Simulation summary

* Li2LaPuO2Se2 in P4mm: r2SCAN meta-GGA distance between the nearest plutonium and oxygen atoms 2.34 Å, distance between the nearest lanthanum and oxygen atoms 2.38 Å, distance between the nearest lithium and selenium atoms 2.54 Å
* monoclinic GdICl<sub>2</sub> in #12: r2SCAN+rVV10 distance between the nearest gadolinium and chlorine atoms 2.67 Å, distance between the nearest gadolinium and iodine atoms 3.05 Å
* yellow-phase CsSnI<sub>3</sub>: r2SCAN+rVV10 distance between the nearest tin and iodine atoms 2.99 Å, distance between the nearest cesium and iodine atoms 3.87 Å
* BiCrSe3 in P21/m: r2SCAN+rVV10 distance between the nearest chromium and selenium atoms 2.57 Å, distance between the nearest bismuth and selenium atoms 2.74 Å